{"formula": "β-Si3N4(0001) with 6.0 NH2 and 6.0 NH per nm²", "case": "band of the antisymmetric Si-Cl stretch of Cl bonded to Si (mixed with the symmetric Si-N stretch of NH bonded to two Si; 2 modes per cell) at the reacting site after the step N-H* + SiCl4 → N-SiCl3* + HCl, 1.5 nm² cell", "xc": "r2SCAN+rVV10", "remark": "such values missed their lab check in r2SCAN+rVV10; the product may have lower forms; less sure, as it couples to atoms that were held", "intensity-weighted average harmonic wavenumber [cm^-1]": 568, "ν̃_harm with H replaced by ²H [cm^-1]": 562}
{"formula": "(101) surface of α-cristobalite SiO2 with 4.9 Q³ silanols/nm²", "case": "band of the Hf-O stretch of OH bonded to Hf (mixed with the bend of OH bonded to Hf; the 3rd highest in wavenumber of 3 such; 2 modes per cell) at the reacting site before the step Hf-O-H* + AlMe3 → Hf-O-AlMe2* + CH4 (earlier: HfCl4 binds at O-H and loses Cl as HCl, then H2O replaces the grafted group's Cl with OH, releasing HCl (three times)), 1.6 nm² cell", "xc": "PBEsol", "remark": "such values missed their lab check in r2SCAN+rVV10", "intensity-weighted average harmonic wavenumber [cm^-1]": 531}
{"formula": "2H-WS2", "case": "nearest-neighbor Ta_W–H_i pair, 2H polytype, at the measured lattice, charge 0, C2v symmetry, local vibrational mode: the highest of 4", "xc": "r2SCAN", "harmonic frequency [cm^-1]": 1628, "harmonic vibrational frequency of the deuterated defect (H → D) [cm^-1]": 1154}
{"formula": "H-terminated Si(100)-(2×1) (one H per dimer atom)", "case": "band of the antisymmetric C-H stretch of CH3 bonded to C (4 modes per cell) at the reacting site after the step Si-H* + Hf(MeCp)2Me(OMe) → Si-Hf(MeCp)2(OMe)* + CH4, 1.2 nm² cell", "xc": "r2SCAN+rVV10", "remark": "the product may have lower forms", "intensity-weighted average harmonic wavenumber [cm^-1]": 3089, "Morse-estimated fundamental ν_01 [cm^-1]": 2959, "ν̃_harm with H replaced by ²H [cm^-1]": 2286}
{"formula": "bare Ir(111)", "case": "band of the antisymmetric C-H stretch of CH2 bonded to C and Zn (mixed with the antisymmetric C-H stretch of CH3 bonded to C; one mode per cell) at the reacting site before the step ZnEt* → Zn* + Et* (earlier: ZnEt2 dissociates at its bond to Et), 1.0 nm² cell", "xc": "PBEsol", "remark": "such values missed their lab check in r2SCAN+rVV10", "harmonic vibrational frequency [cm^-1]": 3023}
{"formula": "HfZrO4", "sg": "Pc", "case": "W on Hf's site next to interstitial H, polar orthorhombic phase, Hf and Zr in alternate (001) planes, charge -2, C1 symmetry, local vibrational mode: the highest of 3, mainly a stretch of W-H", "xc": "PBEsol at r2SCAN's lattice", "harmonic frequency [cm^-1]": 1912}
{"formula": "ZB GaAs", "case": "nearest-neighbor Si_As–Te_As pair, charge 0, Cs symmetry, local vibrational mode: the 3rd highest of 3, mainly a stretch of Ga-Si", "xc": "r2SCAN", "harmonic frequency [cm^-1]": 388, "ω_harm (64-site cell, 1 k-point) [cm^-1]": 380, "harmonic wavenumber for ²⁸Si → ³⁰Si isotopic substitution at the Si atom of the defect [cm^-1]": 378}
{"formula": "clean (110) surface of molybdenum", "case": "band of the C-C stretch of CH3 bonded to C (mixed with the bend of CH bonded to two C and two Mo; C-C stretch of C bonded to three C and Mo; one mode per cell) at the reacting site after the step Pt(MeCp)Me3 → Pt(MeCp)Me2* + Me*, 1.1 nm² cell", "xc": "r2SCAN+rVV10", "remark": "such values missed their lab check in r2SCAN+rVV10; other bonds also changed, which the equation doesn't show; the product may have lower forms", "harmonic vibrational frequency [cm^-1]": 1310, "ν̃_harm with H replaced by ²H [cm^-1]": 1273}
{"formula": "uncovered GaN(10-10)", "case": "band of the antisymmetric Ga-N stretch of N bonded to three Ga and Si (mixed with the Ga-N stretch of N bonded to two C and Ga; the lower in wavenumber of 2 such; one mode per cell) at the reacting site after the step SiMe3(NMe2) → SiMe3* + NMe2*, 1.0 nm² cell", "xc": "PBEsol", "remark": "the product may have lower forms", "harmonic vibrational frequency [cm^-1]": 523}
{"formula": "HfO2", "sg": "Pca21", "case": "C on O's site next to Mg on Hf's site, charge +1, at a 3-fold site of O, C1 symmetry, local vibrational mode: the highest of 2", "xc": "PBEsol at r2SCAN's lattice", "remark": "its lab check passed, but had no case like this", "harmonic frequency [cm^-1]": 1081}
{"formula": "InGaZnO4 (amorphous, surface OH: 6.9 nm⁻²)", "case": "band of the Ga-O stretch of O bonded to Ga and Si (mixed with the Si-O stretch of O bonded to Ga and Si; one mode per cell) at the reacting site before the step O-SiH3* + H2O → O-SiH2(OH)* + H2 (earlier: SiH3(NiPr2) binds at O-H and loses NiPr2 as HNiPr2), 1.2 nm² cell", "xc": "rev-vdW-DF2", "remark": "such values missed their lab check in r2SCAN+rVV10; one small patch, and a learned potential made the glass", "harmonic vibrational frequency [cm^-1]": 503}
{"formula": "2H-MoS2", "sg": "P6_3/mmc, #194", "case": "nearest-neighbor F_S–O_S pair, 2H polytype, at the measured lattice, charge 0, Cs symmetry, local vibrational mode: the 2nd highest of 4", "xc": "HSE06", "harmonic frequency [cm^-1]": 519}
{"formula": "alpha-Al2O3", "sg": "R-3c, #167", "case": "nearest-neighbor C_Al–Mg_Al pair, charge +3, C1 symmetry, local vibrational mode: the highest of 3, mainly a stretch of O-C", "xc": "PBEsol at r2SCAN's lattice", "remark": "its lab check passed, but had no case like this; the ground state's spin is unsure", "harmonic frequency [cm^-1]": 1441}
{"formula": "4H-SiC", "case": "nearest-neighbor Mg_Si–O_i pair, 4H polytype, charge +1, Cs symmetry, local vibrational mode: the only one, mainly a stretch of C-O", "xc": "RPBE at r2SCAN's lattice", "harmonic frequency [cm^-1]": 1263}
{"formula": "AlN(10-10), with one NH2 on each top Al and one H on each top N", "case": "band of the rock of NH2 bonded to Hf (the lower in wavenumber of 2 such; 2 modes per cell) at the reacting site before the step N-H* + N-Hf(NH2)3* → (N)2Hf(NH2)2* + NH3 (earlier: HfCl4 binds at N-H and loses Cl as HCl, then NH3 replaces the grafted group's Cl with NH2, releasing HCl (three times)), 0.9 nm² cell", "xc": "r2SCAN+rVV10", "remark": "less sure, as it couples to atoms that were held", "intensity-weighted average harmonic wavenumber [cm^-1]": 503}
{"formula": "clean (110) surface of tantalum", "case": "band of the bend of CH bonded to two C and two Ta (the 2nd highest in wavenumber of 9 such; 2 modes per cell) at the reacting site after the step RuCp2 → Ru(C5H5)* + C5H5*, 1.2 nm² cell", "xc": "r2SCAN+rVV10", "remark": "such values missed their lab check in r2SCAN+rVV10; the product may have lower forms", "intensity-weighted average harmonic wavenumber [cm^-1]": 1240, "ν̃_harm with H replaced by ²H [cm^-1]": 1013}
{"formula": "hydroxylated monoclinic ZrO2(001), with 7.5 bridging OH per nm²", "case": "band of the O-H stretch of hydrogen-bonded OH bonded to two Zr (3 modes per cell) at the reacting site before the step O-H* + SiMe3(NMe2) → O-SiMe3* + HNMe2, 1.1 nm² cell", "xc": "PBEsol", "remark": "such values missed their lab check in r2SCAN+rVV10", "intensity-weighted average harmonic wavenumber [cm^-1]": 3313}
{"formula": "cubic ZnS", "case": "nearest-neighbor V_Zn–H_i pair, charge -1, C3v symmetry, local vibrational mode: the highest of 3, mainly a stretch of S-H", "xc": "HSE06 at r2SCAN's lattice", "ω_harm (64-site cell, 1 k-point) [cm^-1]": 2545}
{"formula": "cubic Y2O3", "sg": "Ia-3", "case": "Si on Y's site next to interstitial O, charge +1, C1 symmetry, local vibrational mode: the 2nd highest of 5, mainly a stretch of O-Si", "xc": "HSE06 at r2SCAN's lattice", "remark": "its lab check passed, but had no case like this", "harmonic frequency [cm^-1]": 893}
{"formula": "bare (110) surface of rutile SnO2", "case": "band of the Mo-O stretch of O bonded to Mo and Sn (one mode per cell) at the reacting site after the step MoO2Cl2 → MoO2Cl* + Cl*, 1.3 nm² cell", "xc": "r2SCAN+rVV10", "remark": "such values missed their lab check in r2SCAN+rVV10; the product may have lower forms", "harmonic vibrational frequency [cm^-1]": 794}
{"formula": "zinc-blende InP", "sg": "F-43m, #216", "case": "nearest-neighbor O_P–Si_In pair, charge 0, Cs symmetry, local vibrational mode: the 3rd highest of 8", "xc": "HSE06 at r2SCAN's lattice", "ω_harm (64-site cell, 1 k-point) [cm^-1]": 405}
{"formula": "clean (0001) surface of cobalt", "case": "band of the symmetric Co-O stretch of O bonded to three Co and Mo (mixed with the Mo-O stretch of O bonded to three Co and Mo; one mode per cell) at the reacting site after the step MoOCl4 → MoOCl3* + Cl*, 0.8 nm² cell", "xc": "rev-vdW-DF2", "remark": "such values missed their lab check in r2SCAN+rVV10; the product may have lower forms", "harmonic vibrational frequency [cm^-1]": 356}
{"formula": "wurtzite BeO", "case": "nearest-neighbor V_O–H_i pair, charge -1, Cs symmetry, local vibrational mode: the 2nd highest of 3", "xc": "RPBE at r2SCAN's lattice", "harmonic frequency [cm^-1]": 1689}
{"formula": "alpha-quartz GeO2", "sg": "P3_121, #152", "case": "nearest-neighbor Al_Ge–P_Ge pair, charge 0, C1 symmetry, local vibrational mode: the 3rd highest of 12, mainly a stretch of O-P", "xc": "HSE06 at r2SCAN's lattice", "remark": "its lab check passed, but had no case like this", "harmonic frequency [cm^-1]": 1078}
{"formula": "clean (0001) surface of ruthenium", "case": "band of the antisymmetric C-H stretch of CH3 bonded to N (10 modes per cell) at the reacting site after the step Ti(NMe2)4 → Ti(NMe2)3* + NMe2*, 1.0 nm² cell", "xc": "rev-vdW-DF2", "remark": "such values missed their lab check in r2SCAN+rVV10; the product may have lower forms", "intensity-weighted average harmonic wavenumber [cm^-1]": 2895}
{"formula": "hydroxylated hexagonal La2O3(0001), with 10.0 OH per nm²", "case": "band of the O-H stretch of weakly hydrogen-bonded OH bonded to three La (one mode per cell) at the reacting site after the step O-H* + O-HfCl3* → (O)2HfCl2* + HCl (earlier: HfCl4 binds at O-H and loses Cl as HCl), 1.2 nm² cell", "xc": "r2SCAN+rVV10", "remark": "such values missed their lab check in r2SCAN+rVV10; one of several forms of this termination; the product may have lower forms", "harmonic vibrational frequency [cm^-1]": 3780, "ν̃_harm with H replaced by ²H [cm^-1]": 2751}
{"formula": "uncovered MgO(100)", "case": "band of the antisymmetric deformation of CH3 bonded to Mg and Si (mixed with the antisymmetric deformation of CH3 bonded to N; antisymmetric deformation of CH3 bonded to Si; 3 modes per cell) at the reacting site after the step SiMe3(NMe2) → SiMe3* + NMe2*, 1.4 nm² cell", "xc": "r2SCAN+rVV10", "remark": "such values missed their lab check in r2SCAN+rVV10; the product may have lower forms", "intensity-weighted average harmonic wavenumber [cm^-1]": 1449, "ν̃_harm with H replaced by ²H [cm^-1]": 1046}